First-principles data

With r²SCAN+rVV10, we obtain for AlN(0001), with OH on three in four of the top Al atoms and H2O on the rest, after adsorbing 2.0 HF per nm² (1.00 nm² cell) (remark: a rebuilt layer, which a real surface needn't reach; from a provisional projection; the polar slab has an unscreened field; the starting surface has a lower form) a back-bond strength as mean ICOHP before modification, Al–N bonds that stay intact at surface Al bonding to 1 added F of -5.86 eV and a mean ICOHP of remaining aluminum–nitrogen back bonds after the modification at surface Al attached to 1 added F of -5.61 eV.

Calculations on a rearranged form of bare β-Si3N4(0001), after replacing 4.0 N per nm² by 3 Br each (1.50 nm² cell) with r²SCAN+rVV10 (remark: a rebuilt layer, which a real surface needn't reach; from a provisional projection) yield a back-bond strength as mean ICOHP before modification, Si–N bonds that stay intact at surface Si bonding to 1 added Br of -7.69 eV and a mean ICOHP of remaining silicon–nitrogen back bonds after the modification at surface Si attached to 1 added Br of -7.98 eV.